Simulation summary

r²SCAN gives dysprosium-doped HfO2 in the polar Pca2_1 phase, Dy on 18.8% of cation sites with compensating V_O on 4.69% of O sites (zero external stress, random alloy modelled by one Hf26Dy6O61 SQS) (remark: the polar phase is strongly distorted) a mean static k value at fixed strain of 24.8, a static dielectric constant for E ∥ a (long axis), clamped cell of 21.2, an ε22(0), electronic plus ionic, at fixed strain of 24.4 and an εc at fixed strain (static, polar axis) of 28.7.

scalar-relativistic MP2 gives an isolated pair of neutral Mg and Tl atoms (lowest electronic state found, head-on collision, by centre-of-mass energy) (remark: not checked against measurements; lacks spin-orbit coupling, which matters here) a minimum interatomic separation R_min in a collision at 1 eV of 2.232 angstrom, a minimum interatomic separation R_min in a collision at 3 eV of 1.991 angstrom, a minimum interatomic separation R_min in a collision at 10 eV of 1.653 angstrom, a minimum interatomic separation R_min in a collision at 30 eV of 1.349 angstrom, a minimum interatomic separation R_min in a collision at 100 eV of 1.057 angstrom and a minimum interatomic separation R_min in a collision at 300 eV of 0.807 angstrom.

HSE06 + transition-state theory with a kT/h prefactor gives V_O near the interface of Al2O3 with cation-terminated In0.5Ga0.5As(001) (1.0 Å into the amorphous Al2O3 from interface 1, the upper cation-terminated (001) face of In0.5Ga0.5As against Al2O3, total charge +1, reaction: H in the O vacancy → the vacancy + H on a nearby anion) (remark: one path at one site in one model; not checked against measurements) a decadic logarithm of the forward rate constant in 1/s, corrected for zero-point energy, at 125 °C of -16.8, a decadic logarithm of the forward rate constant in 1/s, corrected for zero-point energy, at 400 °C of -4.4, a log10(k_reverse [s⁻¹]) at 125 °C, incl. ZPE of 2.9 and a log10(k_reverse [s⁻¹]) at 400 °C, incl. ZPE of 7.2.

ωB97M(2)//PBE0-D3(BJ) gives the gas-phase reaction AlCp3 + H2O → AlCp2(OH) + CpH (remark: not checked against measurements) a molar enthalpy of reaction, Δ_rH_m, at 298 K of -76.8 kJ mol⁻¹.

r2SCAN+rVV10//rev-vdW-DF2 gives Co(CO)(NO) on Co/Si-terminated CoSi(100) with 15.4 preadsorbed Si atoms per nm² (supercell area of 1.17 nm²) (remark: the same calculation in rev-vdW-DF2 missed its lab check on clean surfaces; the surface itself rearranges; the layer rearranges into a higher form than its reference, and a lower one may exist; the slab's lower magnetic state isn't used) a formation energy referenced to solid Co and gas-phase CH4, H2O, NH3 and H2 of 3.54 eV and an adsorption energy penalty vs. the clean surface (positive = weaker binding) of 0.06 eV.

HSE06 on r2SCAN geometries gives a Zn atom (bonded to 4 O; 3.02 Å from the defect) at an O vacancy holding one H (charge +1; as H on metal; the missing O was bonded to 2 Ga and 2 Zn; nearest metals Zn at 1.8 Å, Zn at 2.0 Å, Ga at 2.5 Å, Zn at 3.0 Å and Ga at 3.0 Å) in gallium zinc oxide (amorphous, 1 Ga per 1 Zn) (remark: such values missed their lab check; a learned potential made the glass) a ⁶⁷Zn C_Q of 25.2 MHz.

ωB97M-V//ωB97X-D3(BJ) predicts that the gas-phase dissociation Hf(MeCp)Me → HfMe + MeCp (remark: not checked against measurements; spin-contaminated) has a dissociation energy at 0 K of 4.30 eV.

ωB97M(2)//PBE0-D3(BJ) gives the gas-phase reaction Zr(nBu)Cl3 → ZrHCl3 + C4H8 (C4H8: 1-butene) (remark: not checked against measurements) a molar enthalpy of reaction, Δ_rH_m, at 298 K of 138.5 kJ mol⁻¹.

harmonic transition-state theory on optB88-vdW//rev-vdW-DF2 gives the reaction Al(N(CH3)2)3I* → Al(N(CH3)2)2I* + N(CH3)2* on Al-terminated θ-CuAl2(001) (remark: the same calculation in rev-vdW-DF2 missed its lab check on barriers; DFT didn't follow the whole path) a log10 of the rate constant of the forward reaction in s⁻¹ at 200 °C of 6.1, a log10 of the rate constant of the forward reaction in s⁻¹ at 300 °C of 7.3, a log10 of the rate constant of the forward reaction in s⁻¹ at 400 °C of 8.1 and a log10 kb (s⁻¹ per site, unit coverages) at 300 °C of 5.1.

r2SCAN+rVV10 gives tricarbonyl(1,3-cyclohexadiene)ruthenium adsorbed on a full inhibitor layer of butanethiol (bound by BuSH → C4H9S* + ½ H2; 5.7 per nm²) on bare Ru(0001) (1.57 nm² cell) (remark: not checked against measurements) an energy of molecular adsorption, with negative values meaning bound of -0.47 eV.

ωB97M-V//ωB97X-D3(BJ) gives gaseous ReO3H (name: hydridotrioxorhenium) a proportion of O 2p character in the vertically ionised molecular orbital of 98 % and an RMS radius of the orbital vacated by vertical ionization of 1.6 angstrom.

CCSD(T)//ωB97X-D3(BJ) predicts that the gas-phase dissociative ionization e⁻ + GeMe2(OH)2 → GeMe2(OH) + OH⁺ + 2 e⁻ (remark: not checked against measurements) has a thermochemical threshold Eth(0 K) of 17.63 eV.

r²SCAN predicts that the O recoil in magnesium oxide (Fm-3m, cubic) (single 67.5 eV recoil event, 6 Mg nearest neighbours, 184-atom supercell at 0 K, initial velocity ~3° from [111] and 53° from the vector to one of those neighbours, aimed to miss the Mg atom 3.6 Å ahead by 0.2 Å) (remark: not checked against measurements) has a maximum potential energy along the trajectory relative to the perfect crystal of 47.62 eV.

r2SCAN+rVV10 predicts that SiI4 on the hydroxylated (001) facet of anatase-phase TiO2 carrying 4.7 terminal OH groups per nm² (molecular adsorption, coverage 0.78 nm⁻²) (remark: the real surface's reconstruction is left out) has a net charge of the adsorbed species by Bader partitioning of 0.08 e and an adsorption-induced vacuum level shift of -0.16 eV.

r2SCAN with half a core hole predicts that a random O atom in a-InGaZnO (In:Ga:Zn = 2:1:1) (defect-free) (remark: such values missed their lab check; a learned potential made the glass) has a 5-site mean of the normalised first moment M1/M0 of the O K-edge XAS for absorbers bonded to 4 In (528–548 eV integration window, 1 eV broadening, calibrated against the measured ZnO peak) of 538.39 eV and a mean O K-edge absorption centroid energy of the 3 O atoms bonded to 1 In and 2 Ga (window 528–548 eV, broadening 1 eV, energy scale calibrated to the measured peak of ZnO) of 538.99 eV.

scalar-relativistic PBE0 gives a pair of neutral Ar and La atoms in vacuum (lowest-energy spin-unrestricted solution found) (remark: unlike r2SCAN's) a Nα − Nβ at R = 0.3 Å of 3, a Nα − Nβ at R = 0.35 Å of 3, a Nα − Nβ at R = 1.2 Å of 3, a Nα − Nβ at R = 3 Å of 1, a Nα − Nβ at R = 3.25 Å of 1 and a Nα − Nβ at R = 3.5 Å of 1.

transition-state theory on r2SCAN+rVV10 gives the reaction N-Hf(NH2)(NMe2)2* + NH3 → N-Hf(NH2)2(NMe2)* + HNMe2 (co-reactant's ligand exchange; following N-H* + Hf(NMe2)4 → N-Hf(NMe2)3* + HNMe2 and then N-Hf(NMe2)3* + NH3 → N-Hf(NH2)(NMe2)2* + HNMe2; the grafted Hf is bonded to one NH and one NH2 of the surface) on β-Si3N4(0001) surface with 6.0 NH2/nm² and 6.0 NH/nm² (1.50 nm² supercell) (remark: this method missed its lab check on barriers; the products lie above the transition state) a decadic logarithm of the rate per available site in 1/s, from the gas phase over the barrier, at 1 Torr and 100 °C of 0.0, a decadic logarithm of the rate per available site in 1/s, from the gas phase over the barrier, at 1 Torr and 200 °C of 0.5, a decadic logarithm of the rate per available site in 1/s, from the gas phase over the barrier, at 1 Torr and 300 °C of 0.8, a decadic logarithm of the rate per available site in 1/s, from the gas phase over the barrier, at 1 Torr and 400 °C of 1.0, a log10 k (s⁻¹) for barrier crossing from the adsorbed state, 100 °C of 4.1 and a log10 k (s⁻¹) for barrier crossing from the adsorbed state, 200 °C of 6.0.

PBEsol + non-self-consistent spin-orbit coupling on rescaled r2SCAN geometries predicts that a freestanding 2.32 nm thick membrane with (110) surface orientation, made of iridium (Fm-3m, cubic) (at 300 K, for charge transport in the [1-10] direction in a slab of 17 atomic planes) (remark: not checked against measurements) has a ballistic conductance per width G/W at -0.2 eV relative to the Fermi level of 39.1 G₀/nm, a ballistic conductance per width G/W at -0.1 eV relative to the Fermi level of 39.8 G₀/nm, a ballistic conductance per width G/W at +0.1 eV relative to the Fermi level of 41.9 G₀/nm and a ballistic conductance per width G/W at +0.2 eV relative to the Fermi level of 42.1 G₀/nm.

LDA gives Hf0.5Zr0.5O2:Ce (Pca2₁, Ce on 6.25% of cation sites) ((001) film, +3% biaxial strain, Hf15Zr15Ce2O64 SQS cell, single domain, axis 1 = long axis, axis 3 ∥ P (fluorite reference)) (remark: not checked against measurements) an effective thin-film piezoelectric coefficient d33,f (substrate-clamped, along the surface normal) of -7.96 pm/V.

LAK with a full core hole on r2SCAN geometries gives an O atom (of a hydroxyl; neighbours Zn at 2.01 Å (which has 4 O), Zn at 2.08 Å (5 O), In at 2.36 Å (6 O); H at 0.970 Å; 0.97 Å from the defect) at interstitial H (charge +1; as a hydroxyl; nearest metals Zn at 2.4 Å, Zn at 2.6 Å, Zn at 2.9 Å, In at 2.9 Å and In at 3.4 Å) in a-InGaZnO (In:Ga:Zn = 1:1:2) (spectral broadening 1 eV, measured ZnO peak used as the energy calibration standard) (remark: such values missed their lab check; a learned potential made the glass) a X-ray absorption onset E_onset at the O K edge (0.25 Mb criterion) of 532.78 eV, a centre of gravity of the oxygen K-edge X-ray absorption spectrum over 528–548 eV of 539.21 eV, an O K-edge XANES peak energy (peak 1 of 3) of 535.7 eV, an O K-edge absorption peak energy (2nd of 3 peaks) of 542.4 eV and an O K-edge photoabsorption peak location (no. 3 of 3) of 546.2 eV.

r²SCAN predicts that an ordered substitutional alloy with Be occupying 1/8 of the Ga sites in gallium nitride (P6_3mc, hexagonal) (wurtzite, charge-neutral Ga7BeN8 supercell, space group P3m1, uniaxial tension along [0001], other stress components relaxed) has an energy relative to the unstrained structure at 1% tensile strain of 1.1 meV atom⁻¹, an energy relative to the unstrained structure at 2.5% tensile strain of 6.9 meV atom⁻¹, an energy relative to the unstrained structure at 5% tensile strain of 27.5 meV atom⁻¹, an energy relative to the unstrained structure at 7.5% tensile strain of 60.7 meV atom⁻¹, an energy relative to the unstrained structure at 8.8% tensile strain of 81.0 meV atom⁻¹ and an energy relative to the unstrained structure at 9.4% tensile strain of 91.8 meV atom⁻¹.

r²SCAN gives a gallium-site vacancy in monoclinic gallium oxide (Ga site in a shell of 4 O, mean radius 1.84 Å, charge states -2 and -3 with net moments of 1 μB and 0 μB respectively, the -2 state being metastable) (remark: one charge is never the lowest (negative U); such energies were too low in their lab check) a vertical luminescence energy for conduction-band electron capture, initial defect charge -2 of 0.95 eV and a Franck-Condon photoionization energy for electron release from charge -3 of 2.34 eV.

r2SCAN on r2SCAN+rVV10 geometries gives one CH4 molecule in a-SiCN:H (21 at.% H, Si46N32C26H28) (remark: not checked against measurements; the glass is a bond-switching model; for the intact gas, which may also react with the glass; in some cells counted from a lower form of the glass) a migration barrier from the lowest-energy site to the highest saddle point on the most favorable path through the glass, median across 5 simulation cells of 2.85 eV.

RPBE-D3//r2SCAN+rVV10 gives AlCl3 on free-standing graphene (molecular adsorption, coverage 0.77 nm⁻²) (remark: not checked against measurements; counts from the monomer, though the vapour can be largely dimers) a binding energy to the surface (negative if bound) of -0.48 eV.

r2SCAN+rVV10 predicts that (cyclopentadienyl)trimethoxohafnium adsorbed on a full inhibitor layer of (dimethylamino)trimethylsilane (bound by SiMe3(NMe2) → SiC5H14N* + ½ H2; 2.0 per nm²) on W(110) (clean surface) (surface cell area 1.48 nm²) (remark: not checked against measurements) has an energy of molecular adsorption, with negative values meaning bound of -0.70 eV.

rev-vdW-DF2//r2SCAN+rVV10 gives the reaction NH2* + BuSH → SBu* + NH3 (BuSH = butanethiol) on amorphous Si2N2O functionalized with NH2 at 1.7/nm², OH at 3.4/nm² and NH at 3.4/nm² (surface cell area 1.18 nm²) (remark: not checked against measurements; its edge-sharing tetrahedra may be unusually reactive; one patch of a glass that a learned potential made; the gaseous product is hardly bound there; the slab has a lower form) an energy change of reaction from isolated reactants to adsorbed products of -0.28 eV.

DD-r2SCAN gives a substitutional beryllium atom in diamond cubic silicon (net magnetization 0 μB (q = 0), 1 μB (q = -1)) (remark: the spin is unsure; depends on the cell's size) a (0/−) acceptor level above the valence band of 0.12 eV and a (0/−) acceptor level below the conduction band of 1.02 eV. Experimentally, Si (Fd-3m) has a defect level above the valence band of 0.42 eV (for Be, acceptor).

r2SCAN-D4/SMD//B3LYP-D4 gives the reaction of CH3C(O)OOH with SiH(NH2)3 in water to give CH3COOH and Si(OH)(NH2)3 (non-ionized species at 1 mol·L⁻¹ in pure water, solvent not modeled explicitly) (remark: checked against only a few measurements) a Gibbs free energy of reaction at 25 °C of -437.4 kJ mol⁻¹.

r2SCAN-D4//ωB97X-D3(BJ) gives the gas-phase ion-pair formation e⁻ + Zr(NEt2)2 → Zr(NEt2)⁻ + NEt2⁺ (rearranged) + e⁻ (remark: not checked against measurements; a ground state's spin is unsure) a thermochemical threshold Eth(0 K) of 8.48 eV.

transition-state theory on HSE06-D3(BJ)//r2SCAN+rVV10 predicts that the reaction O-H* + (O)2Hf(C5H5)(NMe2)* → (O)3Hf(C5H5)* + HNMe2 (later ligand exchange; following O-H* + HfCp(NMe2)3 → O-Hf(C5H5)(NMe2)2* + HNMe2 and then O-H* + O-Hf(C5H5)(NMe2)2* → (O)2Hf(C5H5)(NMe2)* + HNMe2; the grafted Hf is bonded to two O of the surface) on amorphous SiO2 with 4.1 OH per nm² (1.45 nm² cell) (remark: r2SCAN+rVV10 missed its lab check on barriers; a lower path may exist; may be largely strain; one patch of a glass that a learned potential made) has a log₁₀ of the first-order rate constant for barrier crossing at 100 °C, in s⁻¹ of -24.5, a log₁₀ of the first-order rate constant for barrier crossing at 200 °C, in s⁻¹ of -16.9, a log₁₀ of the first-order rate constant for barrier crossing at 300 °C, in s⁻¹ of -12.0 and a log₁₀ of the first-order rate constant for barrier crossing at 400 °C, in s⁻¹ of -8.5.

ωB97M-V/SMD//B3LYP-D4 predicts that the aqueous cleavage of the Si-N bond of SiF-NH at a corner of the cage Si4(NH)6, whose other corners bear H (a cluster model of silicon nitride) by acid hydrolysis with H3O⁺ (3 further explicit waters, etchant at 1 mol/L, associative path) (remark: this method missed its lab check) has a relative electronic energy of the pre-reactive complex (separated reactants set to zero) of -62.2 kJ mol⁻¹, a ΔE_elec of TS1 (Si-O formation) vs. separated reactants of -62.0 kJ mol⁻¹, an Eel(adduct intermediate) − Eel(separated reactants) of -88.2 kJ mol⁻¹, a ΔE‡_elec (separated reactants → TS2, Si–N bond rupture, 3 × H transfer) of -76.6 kJ mol⁻¹ and an electronic energy of the post-reactive complex measured from the reactants at infinite separation of -195.1 kJ mol⁻¹.

rev-vdW-DF2 predicts that the reaction Al(CH3)(Cp)* → Al(CH3)* + (Cp)* on Al/Ir-terminated IrAl(110) (remark: this method missed its lab check) has an activation energy from the adsorbed reactant of 0.42 eV.